Calculated properties

r²SCAN run on Cs₄ClF₃ in Pm3̄m, No. 221 finished: me* = 0.43 m₀